{"compound": "Fe5Ni6Rh", "space_group": "Cmmm", "method": "r²SCAN", "saturation magnetic polarisation J_s [T]": 1.68, "degree of spin polarisation at the Fermi energy [%]": -45}